DFT results

With rev-vdW-DF2, we obtain for substitutional C on one Al site 5.7 Å below the Al-terminated NiAl(100) surface (off-site relaxation of C) (remark: a host atom moved far off its site; metastable, as a structure with a displaced host atom lies lower) a vertical position of C above the clean surface's outermost atoms of -6.59 angstrom, a C offset from the lattice site of 0.86 angstrom, a nearest-neighbor C–Ni distance of 1.82 angstrom, a nearest-neighbor C–Al distance of 2.02 angstrom, an atoms-in-molecules (AIM) charge of carbon of -1.05 e and a maximum relaxation distance of any host atom of 1.37 angstrom.